DFT results

| Formula | Symmetry | System | observed | Functional | Remark | Result |
|---|---|---|---|---|---|---|
| C54 titanium digermanide | Fddd | +2% strain applied along the [100] axis | unstrained TiGe2 (Fddd): band gap = 0 eV (metallic, no gap) | HSE06 | - | calculated Eg 0.00 eV |
| Ru2Pt7 | P-31m | - | - | PBEsol | - | single-crystal elastic constant C33 482.2 GPa; single-crystal elastic constant C44 106.8 GPa; νH 0.340; polycrystalline P-wave velocity 4.739 km/s; polycrystalline transverse sound velocity 2.332 km/s; θD from the mean sound velocity 318.6 K |
| LaYO3 | Pm-3m | - | - | mBJ | - | optical transition energy (median) 6.359 eV |
| ZnRb₂GeSe₄ | P4₂/mcm | - | - | r2SCAN | - | mean atomic volume 27.4 A^3/atom |
| C₁₀H₁₀Cl₄N₂Pt | C2/m | - | - | r2SCAN+D3(BJ) | - | minimum first-shell distance around Cl 2.307 Å; d_max from Cl to its first coordination shell 2.837 Å |
| GaAl₂Sb₂As | I4mm | - | - | r2SCAN | - | R(589 nm) 61.21 %; real refractive index (589 nm) 4.349; extinction coefficient at 589 nm 4.029; real refractive index (193 nm) 0.873; extinction coefficient at 193 nm 2.493 |
| Mn₂LuBaO₆ | P4/mmm | - | - | MACE-MPA-0 (machine-learned potential) | - | incompressibility 163 GPa |
| Ni₂Pt₂RuMn | P2/m | - | - | PET-OMat-S (machine-learned potential) | - | formation energy per atom -0.07 eV per atom |
| GaSeS | P1̄ | - | - | rVV10 | - | CBM effective mass 0.17 m0 |
| PbSiP₂ | I4̄2d | - | - | AM05 | - | average DOS within approximately ±0.2 eV of the Fermi level 0.024 states/eV per atom |
| AlCuOTe | P4/nmm | - | - | PBEsol | without LO-TO splitting | maximum zone-center phonon frequency (no LO-TO splitting) 599 cm^-1 |
| Ag | Im-3m | +3.6% uniaxial strain along [001] | - | optB88-vdW | - | average DOS within approximately ±0.2 eV of the Fermi level 0.277 states/eV per atom; mean Fermi speed 13.98 10⁵ m/s |